Q: What does HSE06-D3(BJ)//r2SCAN+rVV10 give for the etch step (*O)3Si(CH3) + HF(g) + HF(g) → (*O)3SiF + CH4(g) + HF(g) (HF replacing CH3, with a second HF as the proton's relay) on α-cristobalite SiO2(101) with 4.9 Si-CH3 per nm² (1.63 nm² cell) (remark: not checked against measurements)?
A: The co-adsorption energy of both molecules before reaction (negative if bound) is -0.86 eV, the reaction energy (from the separated reactants to the separated products) is -1.50 eV, the reaction energy (from the separated reactants to the adsorbed products, before desorption) is -1.89 eV and the desorption energy of both gaseous products is 0.39 eV.